Calculated properties

* Lu2ZrN3 [I4/mmm]: r2SCAN energy of formation -2.04 eV per atom
* MgZnSe2 [Pmc2_1], temperature: 300: Boltzmann equation in r2SCAN+rVV10 mean lattice thermal conductivity at 300 K by the Boltzmann equation in r2SCAN 10.92 W/(m K), lattice thermal conductivity in r2SCAN with dispersion forces at 300 K in the worst direction 8.68 W/(m K), ratio of the lattice thermal conductivity in r2SCAN with dispersion forces at 300 K in the best direction to that in the worst 1.5, mean width of the phonons, as a share of their frequency, in r2SCAN with dispersion forces at 300 K 0.9 %, share of the lattice thermal conductivity that is tunnelling between modes at 300 K by the Boltzmann equation in r2SCAN 3.08 %
* ZnPtO3 [R3c]: r2SCAN bulk modulus 219 GPa
* Cs2HgCd2Te3S [C2]: r2SCAN volume 37.6 Å³ per atom
* Ba3Al2Sb4 [Pnma], temperature: 900, doping: 19: a constant relaxation time in r2SCAN with spin-orbit coupling Seebeck coefficient with 10¹⁹ electrons per cm³ at 900 K from the bands alone -478 μV/K, Seebeck coefficient with 10¹⁹ holes per cm³ at 900 K from the bands alone 380 μV/K
* ScOsGe [P-62m]: r2SCAN net moment 0.00 μB per atom
* ScGaTi2Ta2O12 [Cmm2]: HSE06 calculated band gap 3.93 eV
* BiIn4Te3 [Pm-3m]: r2SCAN+rVV10 volume 29.7 Å³ per atom
* SrAuO2 [C2/m]: r2SCAN energy of formation -1.69 eV per atom
* CsAu3 [R-3m]: r2SCAN+rVV10 calculated band gap 0.00 eV
* SbOF [P41]: r2SCAN energy of formation -1.86 eV per atom
* ZnSc5N6 [R3m]: r2SCAN density 4.49 g/cm³, energy above competing phases 129 meV/atom, cohesive energy 5.89 eV/atom, states at Fermi level 0.32 per eV per atom
* SrIr2O4 [P2_1/m], temperature: 300: Boltzmann equation in the hybrid HSE06 mean lattice thermal conductivity at 300 K by the Boltzmann equation in HSE06 22.47 W/(m K), lattice thermal conductivity in HSE06 at 300 K in the worst direction 7.43 W/(m K), ratio of the lattice thermal conductivity in HSE06 at 300 K in the best direction to that in the worst 4.2, mean width of the phonons, as a share of their frequency, in HSE06 at 300 K 0.6 %, share of the lattice thermal conductivity that is tunnelling between modes at 300 K by the Boltzmann equation in HSE06 1.32 %
* Sc3GaN [Pm-3m]: r2SCAN volume 16.7 Å³ per atom
* SrHg3Ti4O12 [C2/m]: r2SCAN volume 13.8 Å³ per atom
* LaN [R3m]: r2SCAN+D4 density 6.83 g/cm³, energy above competing phases -205 meV/atom [experiment: LaN (Fm-3m): density = 6.73 g/cm³]
* L12 LuGa3(2 1 1) slab: PBEsol work function 3.93 eV
* MoBO3 [P6_3/mmc]: HSE06 calculated band gap 2.84 eV
* ZnNiAl4O8 [F-43m]: r2SCAN+U energy of formation -2.86 eV per atom
* YBeSi2 [Cmcm], (131) surface: r2SCAN+rVV10 work function 4.05 eV
* MgAl2SiP4 [Pmn2_1], temperature: 300, grain: 20: HSE06 lattice thermal conductivity along c at 300 K by the Boltzmann equation in HSE06 34.99 W/(m K)
* SrCa2PbSe3S(2 0 1) slab [P4/mmm]: r2SCAN surface energy 0.52 J/m²
* MnFe2GeN [I4/mcm]: r2SCAN energy of formation -0.17 eV per atom
* Hf2TiO6 [Pbcn], temperature: 300: HSE06 lattice thermal conductivity in its best direction at 300 K by the Boltzmann equation in HSE06 5.00 W/(m K), mean lattice thermal conductivity with one isotope of each element at 300 K by the Boltzmann equation in HSE06 4.29 W/(m K), share of the heat-carrying phonons' scattering that is by four-phonon collisions at 300 K by the Boltzmann equation in HSE06 4.5 %, free path beyond which half of the heat is carried at 300 K by the Boltzmann equation in HSE06 29.0 nm, lattice thermal conductivity along a at 300 K by the Boltzmann equation in HSE06 4.80 W/(m K), lattice thermal conductivity along b at 300 K by the Boltzmann equation in HSE06 3.01 W/(m K)